Computed values

1. trigonal Ga₂AlP₂As in No. 156: GGA-PBEsol directionally averaged hole effective mass (harmonic mean) 0.186 m_e
2. PtPdSi4 in R-3m: GGA-PBE cell length a 4.358 Å, c lattice constant 17.10 Å, volumetric mass density 7.330 g/cc, mean nearest-neighbour distance 2.520 Å, shortest Pt–neighbor distance in the first coordination shell 2.518 Å, d_max from Pt to its first coordination shell 2.603 Å
3. triclinic SnSiGe₂O₈ in No. 2, (001)-plane biaxial strain: +1%, cell clamped out of plane: BLYP effective mass of electrons 0.21 m_e
4. trigonal In₂GaAl₅N₈ in No. 156, +1.6% (0001) biaxial strain: PET-MAD-S 1.6 (machine-learned potential) volume 12 A^3/atom
5. tetragonal Sc₃InN₄ in No. 123, uniaxial strain ε = -2% along [100]: GGA-PBEsol c lattice constant 9.140 Å, volumetric mass density 5.550 g/cc, mean nearest-neighbour distance 2.225 Å, shortest N–neighbor distance in the first coordination shell 2.203 Å, d_max from N to its first coordination shell 2.367 Å, avg. transverse strain εT 0.433 %
6. CsCl-type LiHg in Pm-3m, +1.5% uniaxial strain along [110]: PET-OMat-S (machine-learned potential) strain-induced change in total energy 0.759 meV per atom, uniaxial stress (tension positive) 0.865 GPa
7. GdAgPb in P63/mmc: GGA-PBE magnetic moment 2.4 μB/atom
8. Ba3ZrTi2O9 in P4mm, +2.4% uniaxial strain along [100], other dimensions held: PET-OMat-S (machine-learned potential) strain-induced change in total energy 5.904 meV per atom, uniaxial stress (tension positive) 5.479 GPa
9. trigonal Mg₂Br₃I in No. 156, at 3 gigapascals: PET-OMat-S+D3(BJ) (machine-learned potential) volume 25 A^3/atom
10. hexagonal Ta₂VN₃ in No. 174, uniaxial strain ε = -0.8% along [11̄00]: PET-OMAD-S (machine-learned potential) strain-induced change in total energy 0.628 meV per atom, uniaxial stress (tension positive) -2.711 GPa
11. Cd3ZnSe4 in Pm, at 4 GPa: CHGNet 0.3.0 (machine-learned potential) volume 26 A^3/atom
12. rhombohedral GaAlAsBi in No. 160, +1% (112̄0) biaxial strain: GGA-PBE volume 29 A^3/atom
13. beta-K₂Hg₃Sn₂S₈: r²SCAN+D3(BJ) computed direct gap Eg,dir 2.242 eV
14. rhombohedral Sc₂InGaO₆ in No. 146, R3-ordered, unlike-pair fraction 62%: PW91 (remark: doubtful: it includes the strain energy of another functional's geometry) E − E(R3 order, 100% unlike pairs) -0.981 meV per atom
15. tetragonal KLaTi₂O₆ in No. 123, P4/mmm-ordered, unlike-pair fraction 67%: HSEsol (remark: doubtful: it includes the strain energy of another functional's geometry) E − E(P4/mmm order, 33% unlike pairs) 22.27 meV per atom
16. trigonal Al₄TeSe₂S in No. 156, applied [11̄00]–[0001] shear of +0.75%: r²SCAN+rVV10 computed band gap Eg 1.0 eV